Simulation summary

Formula  Symmetry  System  Method  Remark  Surface energy [J/m²]
NiVO4 (001)  C2/m  12.0 Å film  r2SCAN  doubtful  0.45